monoclinic HfO2 [P21/c], Ba on Hf's site next to a vacancy of O, charge -1, spin 1/2, on the O site with 3 Hf at a mean 2.08 Å, about C1 symmetry, nucleus: Ba with 8 O at 2.38 to 3.37 Å, part of the defect, 3.54 Å from the atom with the most spin by DFT-HSE06 (remark: the isotropic part lacks core polarization) => isotropic ¹³⁷Ba hyperfine coupling a 451 MHz, anisotropic ¹³⁷Ba hyperfine parameter b (A∥ = a + 2b) 46.5 MHz